DFT results

## orthorhombic ZrSF (Pmmn)
r²SCAN+rVV10 results
optical transmission window width above the lowest-energy plasmon: 1.13 eV
width of the photon-energy interval showing hyperbolic behaviour: 2.57 eV
chroma C*: 8
L*: 71
red–green coordinate a*: -4
CIELAB yellow-blue coordinate b*: 6

## hexagonal BiPtBa (P-6m2)
r²SCAN+rVV10 results
optical transmission window width above the lowest-energy plasmon: 0.00 eV
width of the photon-energy interval showing hyperbolic behaviour: 0.00 eV
chroma C*: 15
L*: 73
red–green coordinate a*: -3
CIELAB yellow-blue coordinate b*: 14

## hexagonal NeHfCl3 (P63/mmc)
r²SCAN+rVV10 results
optical transmission window width above the lowest-energy plasmon: 3.10 eV
width of the photon-energy interval showing hyperbolic behaviour: 2.13 eV
chroma C*: 49
L*: 62
red–green coordinate a*: -6
CIELAB yellow-blue coordinate b*: 48

## tetragonal W2NaO6 (P4/m)
DFT-r2SCAN results
optical transmission window width above the lowest-energy plasmon: 1.42 eV
width of the photon-energy interval showing hyperbolic behaviour: 0.24 eV
chroma C*: 37
L*: 41
red–green coordinate a*: 36
CIELAB yellow-blue coordinate b*: 6

## orthorhombic KTe (Cmcm)
r²SCAN+rVV10 results
optical transmission window width above the lowest-energy plasmon: 0.72 eV
width of the photon-energy interval showing hyperbolic behaviour: 1.06 eV
chroma C*: 13
L*: 55
red–green coordinate a*: -10
CIELAB yellow-blue coordinate b*: -9

## Li3Al2 (R-3m)
DFT-r2SCAN results
optical transmission window width above the lowest-energy plasmon: 0.00 eV
width of the photon-energy interval showing hyperbolic behaviour: 0.00 eV
chroma C*: 5
L*: 79
red–green coordinate a*: -4
CIELAB yellow-blue coordinate b*: -3

## orthorhombic CoLuC2 (Amm2)
DFT-r2SCAN results
optical transmission window width above the lowest-energy plasmon: 0.00 eV
minimum ħω_p over polarizations: 2.07 eV
plasmonic FOM (−Re ε/Im ε) at 633 nm: 0.00

## rhombohedral Hg2Ba2As (R-3m)
DFT-r2SCAN results
optical transmission window width above the lowest-energy plasmon: 0.00 eV
width of the photon-energy interval showing hyperbolic behaviour: 0.31 eV
chroma C*: 6
L*: 74
red–green coordinate a*: -3
CIELAB yellow-blue coordinate b*: -5

## antiperovskite SnSc3C
DFT-r2SCAN results
optical transmission window width above the lowest-energy plasmon: 0.26 eV
width of the photon-energy interval showing hyperbolic behaviour: 0.00 eV
chroma C*: 5
L*: 73
red–green coordinate a*: 0.00
CIELAB yellow-blue coordinate b*: 5

## rhombohedral Nb3Tl2S6 (R32)
r²SCAN+rVV10 results
optical transmission window width above the lowest-energy plasmon: 0.48 eV
width of the photon-energy interval showing hyperbolic behaviour: 0.30 eV
chroma C*: 7
L*: 63
red–green coordinate a*: -3
CIELAB yellow-blue coordinate b*: -7

## cubic SnCu7 (Fm-3m)
DFT-r2SCAN results
optical transmission window width above the lowest-energy plasmon: 0.00 eV
width of the photon-energy interval showing hyperbolic behaviour: 0.00 eV
chroma C*: 7
L*: 84
red–green coordinate a*: 4
CIELAB yellow-blue coordinate b*: 6

## Ba2LuIrO6 (Fm-3m)
DFT-r2SCAN results
optical transmission window width above the lowest-energy plasmon: 1.13 eV
width of the photon-energy interval showing hyperbolic behaviour: 0.00 eV
chroma C*: 10
L*: 54
red–green coordinate a*: -10
CIELAB yellow-blue coordinate b*: -2

## trigonal TaHg2AgF6 (P-31m)
DFT-r2SCAN results
optical transmission window width above the lowest-energy plasmon: 0.37 eV
width of the photon-energy interval showing hyperbolic behaviour: 1.76 eV
chroma C*: 3
L*: 74
red–green coordinate a*: 2
CIELAB yellow-blue coordinate b*: 2

## KRa3F6 (R-3m)
DFT-r2SCAN results
optical transmission window width above the lowest-energy plasmon: 8.62 eV
width of the photon-energy interval showing hyperbolic behaviour: 1.07 eV
chroma C*: 38
L*: 47
red–green coordinate a*: -22
CIELAB yellow-blue coordinate b*: 31

## cubic GaAuLi2 (F-43m)
DFT-r2SCAN results
optical transmission window width above the lowest-energy plasmon: 0.00 eV
width of the photon-energy interval showing hyperbolic behaviour: 0.00 eV
chroma C*: 9
L*: 95
red–green coordinate a*: -3
CIELAB yellow-blue coordinate b*: 9

## tetragonal Lu4Se5 (I4/m)
DFT-r2SCAN results
optical transmission window width above the lowest-energy plasmon: 0.65 eV
width of the photon-energy interval showing hyperbolic behaviour: 0.00 eV
chroma C*: 22
L*: 37
red–green coordinate a*: 2
CIELAB yellow-blue coordinate b*: -22

## triclinic Sc4Se4S (P-1)
DFT-r2SCAN results
optical transmission window width above the lowest-energy plasmon: 0.00 eV
width of the photon-energy interval showing hyperbolic behaviour: 0.00 eV
chroma C*: 14
L*: 49
red–green coordinate a*: -2
CIELAB yellow-blue coordinate b*: -14

## cubic SrKSb2O6 (Fm-3m)
DFT-r2SCAN results
optical transmission window width above the lowest-energy plasmon: 2.16 eV
width of the photon-energy interval showing hyperbolic behaviour: 0.00 eV
chroma C*: 88
L*: 50
red–green coordinate a*: 64
CIELAB yellow-blue coordinate b*: 61

## tetragonal Pt2CaO4 (P42/mmc)
DFT-r2SCAN results
optical transmission window width above the lowest-energy plasmon: 0.05 eV
width of the photon-energy interval showing hyperbolic behaviour: 0.43 eV
chroma C*: 42
L*: 70
red–green coordinate a*: -8
CIELAB yellow-blue coordinate b*: 41

## PtAsS (P-6m2)
DFT-r2SCAN results
optical transmission window width above the lowest-energy plasmon: 0.00 eV
width of the photon-energy interval showing hyperbolic behaviour: 0.05 eV
chroma C*: 8
L*: 61
red–green coordinate a*: 7
CIELAB yellow-blue coordinate b*: -4

## tetragonal Y2PbO2 (I4/mmm)
DFT-r2SCAN results
optical transmission window width above the lowest-energy plasmon: 0.29 eV
width of the photon-energy interval showing hyperbolic behaviour: 1.96 eV
chroma C*: 42
L*: 70
red–green coordinate a*: 29
CIELAB yellow-blue coordinate b*: 31

## rhombohedral BaNa4Te2 (R-3m)
r²SCAN+rVV10 results
optical transmission window width above the lowest-energy plasmon: 1.44 eV
width of the photon-energy interval showing hyperbolic behaviour: 0.93 eV
chroma C*: 14
L*: 52
red–green coordinate a*: -7
CIELAB yellow-blue coordinate b*: -12

## Li2Sb (F-43m)
DFT-r2SCAN results
optical transmission window width above the lowest-energy plasmon: 1.31 eV
width of the photon-energy interval showing hyperbolic behaviour: 0.00 eV
chroma C*: 85
L*: 79
red–green coordinate a*: 6
CIELAB yellow-blue coordinate b*: 84

## hexagonal NbTlS2 (P63/mmc)
DFT-r2SCAN results
optical transmission window width above the lowest-energy plasmon: 0.00 eV
width of the photon-energy interval showing hyperbolic behaviour: 0.36 eV
chroma C*: 15
L*: 60
red–green coordinate a*: 4
CIELAB yellow-blue coordinate b*: -14